First-principles data

Ta in fcc Cu (at the Σ7 (321)[-111] STGB), areal solute density 1.05 atoms/nm² / DFT (PBEsol) (remark: the same calculation in r2SCAN missed its lab check) / ΔE_seg of the lowest-energy segregation site vs. the most stable bulk Cu site (negative = favourable) -0.79 eV